Relaxed structures from a DFT study of the reaction AsH2C(CH3)3(g) + CH3* → AsHC(CH3)3* + CH4(g) (exchange with a surface group; the molecule's H atom bonds to the surface group's C atom, and the rest of the molecule stays on the surface) at a surface Al atom on otherwise clean AlAs(110)

They can include metastable forms and reference structures, such as a clean host or a free molecule. Learned potentials proposed many of the starting structures, and made any amorphous part.

A slab (Al30As30CH16), relaxed in r2SCAN+rVV10 with the first 24 atoms held:
77
Lattice="12.0183 0 0 0 11.331 0 0 0 27.5" pbc="T T F"
H 0 0.912 6
H 4.006 0.912 6
H 8.012 0.912 6
H 2.003 3.366 6.041
H 6.009 3.366 6.041
H 10.015 3.366 6.041
H 0 6.578 6
H 4.006 6.578 6
H 8.012 6.578 6
H 2.003 9.031 6.041
H 6.009 9.031 6.041
H 10.015 9.031 6.041
Al 0 0 7.29
Al 4.006 0 7.29
Al 8.012 0 7.29
As 2.003 4.249 7.29
As 6.009 4.249 7.29
As 10.015 4.249 7.29
Al 0 5.665 7.29
Al 4.006 5.665 7.29
Al 8.012 5.665 7.29
As 2.003 9.915 7.29
As 6.009 9.915 7.29
As 10.015 9.915 7.29
As -0.001 1.346 9.319
As 4.009 1.345 9.319
As 8.01 1.35 9.313
Al 2.006 2.756 9.254
Al 6.009 2.766 9.269
Al 10.012 2.762 9.268
As 0.002 7.02 9.31
As 4.008 7.002 9.331
As 8.011 7.01 9.32
Al 2.014 8.426 9.269
Al 6.005 8.423 9.265
Al 10.01 8.426 9.263
As 2.007 4.181 11.261
As 6.01 4.159 11.297
As 10.012 4.163 11.299
Al 4.023 5.601 11.335
Al 8.004 5.593 11.303
Al 12.01 5.591 11.276
As 2.007 9.814 11.308
As 6.016 9.814 11.299
As 10.005 9.823 11.291
Al -0.001 11.237 11.285
Al 4.014 11.241 11.288
Al 8.007 11.258 11.286
Al 2.017 2.726 13.24
As 4.031 1.355 13.294
As 8.001 1.373 13.281
As 12.012 1.356 13.288
As 8.002 7.009 13.324
As 12.016 7.058 13.264
Al 6.009 2.829 13.393
Al 10.009 2.781 13.366
As 4.014 6.969 13.358
Al 2.054 8.438 13.39
Al 5.981 8.434 13.375
Al 9.991 8.454 13.365
Al 11.852 5.251 14.825
Al 4.011 10.834 14.844
Al 12.016 10.828 14.828
Al 8.009 10.858 14.829
Al 7.972 5.149 14.887
As 2.037 4.276 15.168
Al 4.199 5.621 15.442
As 6.014 3.97 15.533
As 9.986 3.972 15.537
As 1.999 9.686 15.516
As 6.018 9.684 15.504
As 10.008 9.679 15.499
H 1.824 3.316 16.313
C 4.026 6.606 17.119
H 3.137 7.241 17.14
H 4.894 7.246 17.298
H 3.958 5.901 17.954

A slab (Al30As31C5H27), relaxed in r2SCAN+rVV10 with the first 24 atoms held:
93
Lattice="12.0183 0 0 0 11.331 0 0 0 27.5" pbc="T T F"
H 0 0.912 6
H 4.006 0.912 6
H 8.012 0.912 6
H 2.003 3.366 6.041
H 6.009 3.366 6.041
H 10.015 3.366 6.041
H 0 6.578 6
H 4.006 6.578 6
H 8.012 6.578 6
H 2.003 9.031 6.041
H 6.009 9.031 6.041
H 10.015 9.031 6.041
Al 0 0 7.29
Al 4.006 0 7.29
Al 8.012 0 7.29
As 2.003 4.249 7.29
As 6.009 4.249 7.29
As 10.015 4.249 7.29
Al 0 5.665 7.29
Al 4.006 5.665 7.29
Al 8.012 5.665 7.29
As 2.003 9.915 7.29
As 6.009 9.915 7.29
As 10.015 9.915 7.29
As 0 1.345 9.32
As 4.008 1.338 9.324
As 8.008 1.35 9.314
Al 2.009 2.753 9.252
Al 6.004 2.762 9.266
Al 10.014 2.759 9.266
As 0 7.021 9.309
As 4.008 7.003 9.331
As 8.011 7.011 9.318
Al 2.013 8.427 9.269
Al 6.005 8.425 9.267
Al 10.01 8.427 9.263
As 2.007 4.181 11.258
As 6.01 4.16 11.292
As 10.012 4.158 11.299
Al 4.023 5.6 11.333
Al 8.007 5.589 11.297
Al 12.009 5.588 11.271
As 2.007 9.817 11.304
As 6.015 9.814 11.299
As 10.003 9.828 11.29
Al -0.001 11.238 11.287
Al 4.014 11.239 11.302
Al 8.004 11.259 11.289
Al 2.029 2.716 13.229
As 0.002 7.069 13.249
As 4.03 1.336 13.298
As 7.995 1.369 13.293
As 12.014 1.354 13.294
As 7.999 7.01 13.309
Al 5.991 2.818 13.377
Al 10.007 2.771 13.362
As 4.011 6.974 13.355
Al 5.978 8.441 13.376
Al 2.06 8.455 13.389
Al 9.99 8.452 13.357
Al 11.839 5.265 14.801
Al 0.002 10.818 14.828
Al 8.004 10.836 14.83
Al 7.981 5.158 14.87
Al 4.021 11.02 15.102
As 2.021 4.284 15.152
Al 4.188 5.626 15.428
As 6.014 3.987 15.513
As 9.986 3.976 15.534
As 2.002 9.69 15.501
As 6.023 9.667 15.492
As 10.012 9.671 15.496
H 1.765 3.331 16.297
C 3.998 6.597 17.118
H 3.111 7.238 17.118
As 4.256 1.051 17.285
H 4.868 7.233 17.303
H 3.726 2.452 17.431
H 5.693 1.329 17.623
H 3.913 5.894 17.953
H 1.653 11.095 18.108
H 3.665 9.537 18.179
H 1.718 1.346 18.915
C 3.596 0.235 18.977
C 2.072 0.313 18.954
H 5.158 10.041 18.981
C 4.069 10.116 19.011
H 3.725 9.65 19.94
H 1.679 11.192 19.87
C 4.162 1.027 20.15
H 3.864 2.076 20.114
H 5.252 0.979 20.181
H 3.78 0.602 21.084

A slab (Al30As31C5H27), relaxed in r2SCAN+rVV10 with the first 24 atoms held:
93
Lattice="12.0183 0 0 0 11.331 0 0 0 27.5" pbc="T T F"
H 0 0.912 6
H 4.006 0.912 6
H 8.012 0.912 6
H 2.003 3.366 6.041
H 6.009 3.366 6.041
H 10.015 3.366 6.041
H 0 6.578 6
H 4.006 6.578 6
H 8.012 6.578 6
H 2.003 9.031 6.041
H 6.009 9.031 6.041
H 10.015 9.031 6.041
Al 0 0 7.29
Al 4.006 0 7.29
Al 8.012 0 7.29
As 2.003 4.249 7.29
As 6.009 4.249 7.29
As 10.015 4.249 7.29
Al 0 5.665 7.29
Al 4.006 5.665 7.29
Al 8.012 5.665 7.29
As 2.003 9.915 7.29
As 6.009 9.915 7.29
As 10.015 9.915 7.29
As 0.001 1.345 9.32
As 4.008 1.338 9.324
As 8.009 1.351 9.314
Al 2.009 2.753 9.252
Al 6.003 2.763 9.266
Al 10.014 2.758 9.266
As 0 7.021 9.308
As 4.008 7.003 9.331
As 8.011 7.01 9.318
Al 2.014 8.427 9.269
Al 6.005 8.425 9.267
Al 10.01 8.427 9.263
As 2.008 4.18 11.258
As 6.01 4.16 11.292
As 10.013 4.157 11.3
Al 4.023 5.6 11.334
Al 8.008 5.588 11.296
Al 12.009 5.588 11.27
As 2.007 9.818 11.303
As 6.015 9.815 11.298
As 10.003 9.829 11.288
Al 0 11.239 11.288
Al 4.014 11.239 11.302
Al 8.004 11.261 11.289
Al 2.029 2.717 13.23
As 0.001 7.072 13.245
As 4.03 1.334 13.3
As 7.996 1.369 13.294
As 12.015 1.353 13.298
As 7.999 7.011 13.307
Al 5.991 2.816 13.375
Al 10.008 2.771 13.364
As 4.012 6.974 13.354
Al 5.98 8.442 13.373
Al 2.061 8.454 13.387
Al 9.99 8.454 13.355
Al 11.841 5.273 14.8
Al 0.005 10.815 14.832
Al 8.006 10.835 14.831
Al 7.983 5.16 14.868
Al 4.018 11.014 15.101
As 2.022 4.29 15.151
Al 4.19 5.627 15.428
As 6.017 3.988 15.508
As 9.989 3.982 15.534
As 2.001 9.679 15.504
As 6.024 9.665 15.491
As 10.012 9.67 15.497
H 1.764 3.34 16.297
C 4.026 6.595 17.12
H 3.158 7.261 17.131
As 4.255 1.053 17.273
H 4.916 7.203 17.304
H 3.684 2.438 17.419
H 5.691 1.381 17.568
H 3.927 5.89 17.952
H 3.813 9.528 18.221
H 1.729 10.973 18.194
H 1.741 1.253 18.942
C 2.144 0.24 19.007
C 3.67 0.234 18.991
C 4.211 10.14 19.033
H 5.301 10.115 18.972
H 3.916 9.675 19.979
H 1.797 11.138 19.95
C 4.229 1.071 20.135
H 5.32 1.089 20.129
H 3.866 2.1 20.101
H 3.906 0.635 21.086

A slab (Al30As31C5H27), relaxed in r2SCAN+rVV10 with the first 24 atoms held:
93
Lattice="12.0183 0 0 0 11.331 0 0 0 27.5" pbc="T T F"
H 0 0.912 6
H 4.006 0.912 6
H 8.012 0.912 6
H 2.003 3.366 6.041
H 6.009 3.366 6.041
H 10.015 3.366 6.041
H 0 6.578 6
H 4.006 6.578 6
H 8.012 6.578 6
H 2.003 9.031 6.041
H 6.009 9.031 6.041
H 10.015 9.031 6.041
Al 0 0 7.29
Al 4.006 0 7.29
Al 8.012 0 7.29
As 2.003 4.249 7.29
As 6.009 4.249 7.29
As 10.015 4.249 7.29
Al 0 5.665 7.29
Al 4.006 5.665 7.29
Al 8.012 5.665 7.29
As 2.003 9.915 7.29
As 6.009 9.915 7.29
As 10.015 9.915 7.29
Al 2.009 2.75 9.247
As 0.001 1.343 9.321
As 4.008 1.335 9.329
As 8.008 1.353 9.312
Al 6.002 2.763 9.269
Al 10.016 2.758 9.265
As 0.001 7.024 9.307
As 4.008 7.003 9.33
As 8.011 7.009 9.32
Al 2.014 8.429 9.273
Al 6.005 8.424 9.263
Al 10.008 8.427 9.263
As 2.008 4.18 11.248
As 6.009 4.157 11.299
As 10.015 4.156 11.298
Al 4.023 5.599 11.331
Al 8.008 5.584 11.297
Al 12.01 5.589 11.267
As 2.007 9.817 11.312
As 6.014 9.819 11.29
As 10 9.829 11.289
Al 4.012 11.243 11.315
Al 12.017 11.237 11.29
Al 8.003 11.263 11.286
Al 2.027 2.721 13.219
As 12.016 7.074 13.24
As 4.028 1.338 13.322
As 7.997 1.372 13.29
As 12.016 1.353 13.299
As 4.01 6.975 13.349
As 7.999 7.001 13.31
Al 5.991 2.818 13.391
Al 10.009 2.772 13.362
Al 5.982 8.434 13.351
Al 2.058 8.456 13.4
Al 9.986 8.453 13.355
Al 11.827 5.273 14.791
Al 0.011 10.816 14.835
Al 8.016 10.836 14.82
Al 7.968 5.152 14.879
As 2.014 4.305 15.123
Al 4.021 10.996 15.1
Al 4.189 5.633 15.426
As 6.005 3.978 15.534
As 9.983 3.978 15.534
As 2.001 9.68 15.521
As 6.041 9.652 15.466
As 10.017 9.67 15.495
H 1.75 3.338 16.251
C 4.021 6.626 17.105
H 3.126 7.253 17.126
H 4.887 7.281 17.244
As 4.362 0.59 17.502
H 1.521 1.638 17.564
H 3.416 3.442 17.686
H 5.748 1.103 17.788
H 3.981 5.941 17.957
H 4.483 10.606 18.226
H 1.592 0.239 18.642
C 1.814 1.306 18.563
C 3.605 3.082 18.697
C 3.283 1.602 18.85
H 4.649 3.295 18.935
H 1.187 1.835 19.287
H 2.975 3.662 19.379
C 3.67 1.114 20.241
H 3.426 0.06 20.385
H 4.735 1.253 20.438
H 3.115 1.692 20.988

A slab (Al30As31C5H27), relaxed in r2SCAN+rVV10 with the first 24 atoms held:
93
Lattice="12.0183 0 0 0 11.331 0 0 0 27.5" pbc="T T F"
H 0 0.912 6
H 4.006 0.912 6
H 8.012 0.912 6
H 2.003 3.366 6.041
H 6.009 3.366 6.041
H 10.015 3.366 6.041
H 0 6.578 6
H 4.006 6.578 6
H 8.012 6.578 6
H 2.003 9.031 6.041
H 6.009 9.031 6.041
H 10.015 9.031 6.041
Al 0 0 7.29
Al 4.006 0 7.29
Al 8.012 0 7.29
As 2.003 4.249 7.29
As 6.009 4.249 7.29
As 10.015 4.249 7.29
Al 0 5.665 7.29
Al 4.006 5.665 7.29
Al 8.012 5.665 7.29
As 2.003 9.915 7.29
As 6.009 9.915 7.29
As 10.015 9.915 7.29
As 0 1.348 9.315
As 4.008 1.345 9.319
As 8.01 1.351 9.311
Al 2.006 2.759 9.257
Al 6.009 2.767 9.271
Al 10.014 2.763 9.266
As 0.002 7.01 9.321
As 4.007 7.002 9.329
As 8.011 7.011 9.32
Al 2.009 8.42 9.266
Al 6.004 8.421 9.263
Al 10.016 8.42 9.261
As 2.01 4.186 11.264
As 6.011 4.166 11.297
As 10.011 4.169 11.29
Al 4.023 5.605 11.336
Al 8.008 5.598 11.306
Al 12.011 5.592 11.305
As 2.006 9.809 11.304
As 6.013 9.809 11.298
As 10.007 9.818 11.289
Al 0.001 11.232 11.273
Al 4.012 11.236 11.284
Al 8.005 11.248 11.275
Al 2.013 2.741 13.247
As 4.026 1.36 13.282
As 8.001 1.373 13.255
As 12.013 1.367 13.26
Al 10.009 2.785 13.345
As 0 7.024 13.303
As 8.01 7.006 13.338
Al 6.007 2.823 13.384
As 4.013 6.978 13.359
Al 2.034 8.427 13.383
Al 5.988 8.427 13.373
Al 10.014 8.439 13.357
Al 4.034 10.847 14.831
Al 0.009 10.858 14.799
Al 8 10.874 14.81
Al 7.976 5.115 14.875
Al 11.848 5.419 15.127
As 2.025 4.279 15.168
Al 4.177 5.601 15.424
As 9.982 3.938 15.494
As 6.004 3.962 15.527
As 2.01 9.719 15.497
As 6.029 9.683 15.509
As 10.016 9.718 15.473
H 1.916 3.325 16.337
C 4.064 6.617 17.1
H 3.307 7.404 17.071
H 0.179 8.223 17.214
As 11.952 6.747 17.325
H 5.021 7.099 17.321
H 8.935 6.093 17.416
H 9.126 7.841 17.66
H 3.834 5.945 17.933
H 1.158 6.379 18.12
C 9.189 6.866 18.146
H 10.455 4.441 18.554
C 10.564 6.609 18.753
H 8.437 6.828 18.94
C 10.651 5.195 19.319
H 10.822 8.666 19.414
H 11.626 4.997 19.768
C 10.89 7.653 19.814
H 9.893 5.081 20.1
H 11.888 7.51 20.233
H 10.167 7.564 20.631

A slab (Al30As31C5H27), relaxed in r2SCAN+rVV10 with the first 24 atoms held:
93
Lattice="12.0183 0 0 0 11.331 0 0 0 27.5" pbc="T T F"
H 0 0.912 6
H 4.006 0.912 6
H 8.012 0.912 6
H 2.003 3.366 6.041
H 6.009 3.366 6.041
H 10.015 3.366 6.041
H 0 6.578 6
H 4.006 6.578 6
H 8.012 6.578 6
H 2.003 9.031 6.041
H 6.009 9.031 6.041
H 10.015 9.031 6.041
Al 0 0 7.29
Al 4.006 0 7.29
Al 8.012 0 7.29
As 2.003 4.249 7.29
As 6.009 4.249 7.29
As 10.015 4.249 7.29
Al 0 5.665 7.29
Al 4.006 5.665 7.29
Al 8.012 5.665 7.29
As 2.003 9.915 7.29
As 6.009 9.915 7.29
As 10.015 9.915 7.29
As 0 1.348 9.315
As 4.008 1.345 9.319
As 8.01 1.351 9.311
Al 2.006 2.76 9.257
Al 6.008 2.768 9.271
Al 10.013 2.764 9.266
As 0.001 7.01 9.321
As 4.007 7.002 9.329
As 8.01 7.011 9.32
Al 2.008 8.42 9.266
Al 6.003 8.421 9.263
Al 10.015 8.42 9.261
As 2.009 4.187 11.263
As 6.01 4.167 11.297
As 10.011 4.169 11.29
Al 4.022 5.606 11.336
Al 8.008 5.599 11.306
Al 12.01 5.593 11.304
As 2.005 9.809 11.305
As 6.012 9.809 11.299
As 10.006 9.819 11.288
Al 0 11.232 11.272
Al 4.011 11.237 11.285
Al 8.004 11.248 11.275
Al 2.011 2.744 13.247
As 4.024 1.362 13.283
As 7.998 1.374 13.254
As 12.012 1.369 13.257
Al 10.006 2.785 13.345
As 8.009 7.006 13.339
As 12.017 7.024 13.302
Al 6.005 2.825 13.385
As 4.011 6.978 13.36
Al 2.033 8.427 13.383
Al 5.987 8.427 13.373
Al 10.014 8.439 13.354
Al 4.036 10.849 14.83
Al 0.012 10.86 14.796
Al 8.001 10.875 14.808
Al 7.974 5.115 14.875
Al 11.841 5.418 15.124
As 2.019 4.28 15.169
Al 4.173 5.602 15.426
As 9.979 3.934 15.494
As 6.001 3.965 15.529
As 2.011 9.722 15.496
As 6.03 9.684 15.509
As 10.019 9.722 15.469
H 1.909 3.323 16.335
C 4.047 6.618 17.1
H 3.267 7.384 17.073
H 0.201 8.225 17.188
As 11.919 6.761 17.313
H 4.991 7.127 17.316
H 8.9 6.08 17.385
H 9.06 7.842 17.551
H 3.838 5.941 17.936
H 1.093 6.365 18.142
C 9.131 6.891 18.08
H 10.422 4.507 18.626
C 10.5 6.683 18.718
H 8.369 6.877 18.865
H 10.727 8.773 19.276
C 10.592 5.3 19.357
C 10.799 7.783 19.73
H 11.561 5.137 19.835
H 9.819 5.215 20.126
H 11.792 7.674 20.171
H 10.064 7.73 20.54

A slab (Al30As31C5H27), relaxed in r2SCAN+rVV10 with the first 24 atoms held:
93
Lattice="12.0183 0 0 0 11.331 0 0 0 27.5" pbc="T T F"
H 0 0.912 6
H 4.006 0.912 6
H 8.012 0.912 6
H 2.003 3.366 6.041
H 6.009 3.366 6.041
H 10.015 3.366 6.041
H 0 6.578 6
H 4.006 6.578 6
H 8.012 6.578 6
H 2.003 9.031 6.041
H 6.009 9.031 6.041
H 10.015 9.031 6.041
Al 0 0 7.29
Al 4.006 0 7.29
Al 8.012 0 7.29
As 2.003 4.249 7.29
As 6.009 4.249 7.29
As 10.015 4.249 7.29
Al 0 5.665 7.29
Al 4.006 5.665 7.29
Al 8.012 5.665 7.29
As 2.003 9.915 7.29
As 6.009 9.915 7.29
As 10.015 9.915 7.29
As 0 1.345 9.317
As 4.008 1.344 9.319
As 8.009 1.352 9.31
Al 2.005 2.757 9.254
Al 6.007 2.769 9.273
Al 10.014 2.762 9.267
As 0 7.022 9.311
As 4.009 7.002 9.33
As 8.01 7.002 9.327
Al 2.014 8.423 9.267
Al 6.009 8.419 9.263
Al 10.005 8.422 9.261
As 2.007 4.189 11.257
As 6.008 4.164 11.3
As 10.011 4.168 11.293
Al 4.025 5.606 11.338
Al 8.003 5.595 11.325
Al 12.007 5.596 11.279
As 2.008 9.806 11.308
As 6.016 9.808 11.298
As 10.004 9.821 11.288
Al 0.001 11.228 11.275
Al 4.015 11.234 11.284
Al 8.004 11.255 11.278
Al 2.018 2.719 13.221
As 4.035 1.359 13.278
As 7.992 1.389 13.257
As 12.008 1.358 13.265
Al 10.004 2.784 13.349
As 8.004 6.982 13.349
As 12.009 7.055 13.28
Al 6.007 2.851 13.403
As 4.018 6.966 13.37
Al 2.053 8.427 13.39
Al 5.999 8.42 13.37
Al 9.971 8.443 13.355
Al 11.855 5.221 14.816
Al 0.008 10.844 14.807
Al 3.991 10.848 14.828
Al 7.999 10.887 14.804
As 2.046 4.26 15.159
Al 7.994 5.314 15.168
Al 4.203 5.598 15.448
As 9.999 3.935 15.512
As 6.021 3.967 15.536
As 1.992 9.687 15.519
As 6.01 9.715 15.485
As 10.004 9.717 15.474
H 1.827 3.289 16.295
C 3.953 6.631 17.099
H 2.953 7.07 17.146
H 4.665 7.457 17.183
H 7.907 8.221 17.198
As 8.01 6.73 17.331
H 11.016 6.067 17.484
H 10.814 7.805 17.779
H 4.081 5.982 17.971
H 6.75 6.489 18.116
C 10.742 6.815 18.233
H 9.466 4.376 18.541
C 9.352 6.538 18.795
H 11.475 6.755 19.043
C 9.248 5.109 19.32
H 9.07 8.575 19.511
H 8.256 4.899 19.727
C 9.001 7.55 19.88
H 9.977 4.971 20.124
H 7.995 7.39 20.275
H 9.708 7.443 20.709

A slab (Al30As31C4H23), relaxed in r2SCAN+rVV10 with the first 24 atoms held:
88
Lattice="12.0183 0 0 0 11.331 0 0 0 27.5" pbc="T T F"
H 0 0.912 6
H 4.006 0.912 6
H 8.012 0.912 6
H 2.003 3.366 6.041
H 6.009 3.366 6.041
H 10.015 3.366 6.041
H 0 6.578 6
H 4.006 6.578 6
H 8.012 6.578 6
H 2.003 9.031 6.041
H 6.009 9.031 6.041
H 10.015 9.031 6.041
Al 0 0 7.29
Al 4.006 0 7.29
Al 8.012 0 7.29
As 2.003 4.249 7.29
As 6.009 4.249 7.29
As 10.015 4.249 7.29
Al 0 5.665 7.29
Al 4.006 5.665 7.29
Al 8.012 5.665 7.29
As 2.003 9.915 7.29
As 6.009 9.915 7.29
As 10.015 9.915 7.29
Al 2.002 2.755 9.25
As 4.006 1.343 9.32
As 12.017 1.345 9.317
As 8.015 1.352 9.313
Al 6.009 2.762 9.269
Al 10.017 2.767 9.27
As -0.001 7 9.335
As 4.006 7.021 9.311
As 8.014 7.008 9.32
Al 1.993 8.425 9.271
Al 6.016 8.424 9.262
Al 10.019 8.42 9.261
As 2.001 4.184 11.25
As 6.01 4.164 11.302
As 10.014 4.164 11.296
Al 4.015 5.595 11.28
Al 8.017 5.594 11.305
Al 12.002 5.601 11.345
As 1.999 9.809 11.312
As 6.024 9.818 11.29
As 10.009 9.812 11.29
Al 4.012 11.228 11.283
Al 12.01 11.236 11.282
Al 8.017 11.259 11.286
Al 2.003 2.705 13.206
As 4.025 1.341 13.284
As 8.024 1.381 13.279
As 11.993 1.36 13.275
As 8.021 7.011 13.325
As 4.007 7.059 13.272
Al 6.015 2.787 13.371
Al 10.019 2.836 13.39
As 12.01 6.971 13.378
Al 1.953 8.441 13.405
Al 10.041 8.434 13.362
Al 6.032 8.455 13.369
Al 4.167 5.257 14.842
Al 0.001 10.846 14.826
Al 4.001 10.823 14.837
Al 8.002 10.862 14.821
Al 8.049 5.157 14.895
As 1.977 4.244 15.124
Al 11.852 5.595 15.448
As 6.039 3.976 15.546
As 10.008 3.975 15.538
As 1.994 9.689 15.533
As 6.014 9.676 15.508
As 10.005 9.7 15.472
H 2.177 3.296 16.28
H 9.625 7.239 17.293
As 0.678 6.451 17.591
H 0.601 4.985 18.018
H 11.274 9.097 18.015
H 9.656 5.673 18.132
C 9.798 6.748 18.255
C 11.184 7.066 18.8
H 9.032 7.113 18.952
C 11.365 8.572 18.967
H 0.323 8.809 19.395
H 10.594 8.965 19.638
H 11.228 5.292 20.062
C 11.388 6.369 20.141
H 0.374 6.538 20.534
H 10.673 6.765 20.872

A slab (Al30As31C4H23), relaxed in r2SCAN+rVV10 with the first 24 atoms held:
88
Lattice="12.0183 0 0 0 11.331 0 0 0 27.5" pbc="T T F"
H 0 0.912 6
H 4.006 0.912 6
H 8.012 0.912 6
H 2.003 3.366 6.041
H 6.009 3.366 6.041
H 10.015 3.366 6.041
H 0 6.578 6
H 4.006 6.578 6
H 8.012 6.578 6
H 2.003 9.031 6.041
H 6.009 9.031 6.041
H 10.015 9.031 6.041
Al 0 0 7.29
Al 4.006 0 7.29
Al 8.012 0 7.29
As 2.003 4.249 7.29
As 6.009 4.249 7.29
As 10.015 4.249 7.29
Al 0 5.665 7.29
Al 4.006 5.665 7.29
Al 8.012 5.665 7.29
As 2.003 9.915 7.29
As 6.009 9.915 7.29
As 10.015 9.915 7.29
Al 2.003 2.743 9.218
As 4.019 1.349 9.309
As 8.013 1.347 9.331
As 12.006 1.349 9.309
Al 6.016 2.774 9.284
Al 10.009 2.774 9.283
As 4.013 7.01 9.329
As 8.012 6.994 9.325
As 12.012 7.01 9.329
Al 2.003 8.418 9.259
Al 6.022 8.419 9.264
Al 10.003 8.419 9.264
As 2.003 4.182 11.189
Al 4.054 11.211 11.247
Al 11.971 11.21 11.247
As 6.014 4.168 11.327
As 10.011 4.167 11.327
Al 4.021 5.593 11.322
Al 8.013 5.599 11.327
Al 12.004 5.593 11.322
As 2.003 9.844 11.265
As 6.046 9.798 11.306
As 9.979 9.797 11.306
Al 8.013 11.294 11.34
Al 2.003 2.542 12.991
As 4.084 1.326 13.23
As 11.94 1.325 13.23
As 0.026 7.011 13.329
As 3.981 7.01 13.329
Al 2.003 8.463 13.319
As 8.013 1.443 13.362
As 8.013 7.014 13.35
Al 5.995 8.427 13.392
Al 10.03 8.427 13.392
Al 5.989 2.886 13.461
Al 10.036 2.887 13.461
Al 4.028 10.839 14.797
Al 11.996 10.84 14.797
As 2.004 3.975 14.883
Al 8.013 10.869 14.852
Al 8.014 5.216 14.991
Al 0.095 5.5 15.263
Al 3.916 5.498 15.264
As 2.003 9.722 15.436
As 6.012 9.684 15.519
As 10.013 9.684 15.519
As 5.946 4.112 15.619
As 10.081 4.113 15.619
H 2.003 3.057 16.08
As 2.01 6.313 16.919
H 2.005 4.966 17.617
H 3.319 8.965 17.847
H 0.72 8.961 17.879
C 2.032 7.4 18.647
H 4.196 7.64 18.621
H 11.887 7.639 18.687
C 0.772 8.253 18.707
C 3.293 8.253 18.672
H 0.768 8.824 19.642
H 3.326 8.82 19.609
H 1.163 5.768 19.803
H 2.934 5.766 19.774
C 2.049 6.404 19.802
H 2.066 6.958 20.747

A slab (Al30As31C4H23), relaxed in r2SCAN+rVV10 with the first 24 atoms held:
88
Lattice="12.0183 0 0 0 11.331 0 0 0 27.5" pbc="T T F"
H 0 0.912 6
H 4.006 0.912 6
H 8.012 0.912 6
H 2.003 3.366 6.041
H 6.009 3.366 6.041
H 10.015 3.366 6.041
H 0 6.578 6
H 4.006 6.578 6
H 8.012 6.578 6
H 2.003 9.031 6.041
H 6.009 9.031 6.041
H 10.015 9.031 6.041
Al 0 0 7.29
Al 4.006 0 7.29
Al 8.012 0 7.29
As 2.003 4.249 7.29
As 6.009 4.249 7.29
As 10.015 4.249 7.29
Al 0 5.665 7.29
Al 4.006 5.665 7.29
Al 8.012 5.665 7.29
As 2.003 9.915 7.29
As 6.009 9.915 7.29
As 10.015 9.915 7.29
Al 2.003 2.743 9.218
As 4.018 1.349 9.309
As 8.012 1.347 9.331
As 12.006 1.349 9.309
Al 6.016 2.774 9.284
Al 10.009 2.773 9.284
As 4.013 7.01 9.329
As 8.012 6.994 9.325
As 12.012 7.01 9.329
Al 2.003 8.418 9.259
Al 6.022 8.419 9.264
Al 10.003 8.419 9.264
As 2.003 4.182 11.189
Al 4.054 11.21 11.247
Al 11.971 11.211 11.247
As 6.014 4.168 11.327
As 10.01 4.168 11.327
Al 4.021 5.593 11.322
Al 8.012 5.6 11.327
Al 12.004 5.592 11.322
As 2.003 9.844 11.265
As 6.046 9.797 11.306
As 9.979 9.798 11.306
Al 8.012 11.294 11.341
Al 2.004 2.543 12.992
As 4.085 1.324 13.23
As 11.941 1.327 13.229
As 0.026 7.01 13.329
As 3.98 7.01 13.33
Al 2.003 8.463 13.319
As 8.013 1.442 13.362
As 8.012 7.014 13.35
Al 5.995 8.426 13.392
Al 10.03 8.427 13.392
Al 5.989 2.886 13.461
Al 10.036 2.887 13.461
Al 4.027 10.838 14.798
Al 11.995 10.841 14.796
As 2.005 3.974 14.885
Al 8.012 10.869 14.853
Al 8.014 5.216 14.992
Al 0.094 5.498 15.264
Al 3.915 5.5 15.266
As 2.001 9.723 15.436
As 6.012 9.683 15.519
As 10.013 9.685 15.52
As 5.947 4.112 15.619
As 10.081 4.113 15.619
H 2.005 3.057 16.081
As 2.002 6.314 16.922
H 2 4.968 17.621
H 0.678 8.949 17.854
H 3.284 8.975 17.859
C 1.995 7.405 18.647
H 11.848 7.623 18.657
H 4.155 7.664 18.663
C 0.725 8.246 18.685
C 3.247 8.27 18.689
H 0.703 8.823 19.617
H 3.255 8.845 19.622
H 1.125 5.766 19.793
H 2.896 5.783 19.792
C 2.004 6.413 19.804
H 1.999 6.969 20.748
